D019 Ti₃In (P6₃/mmc), +0.5% isotropic strain within the (0001) plane | LDA | N(E) within ~0.2 eV of EF: 1.053 states/eV per atom
YAu3As2 (C2/m) | GGA-PBEsol | theoretical band-gap energy: 0.00 eV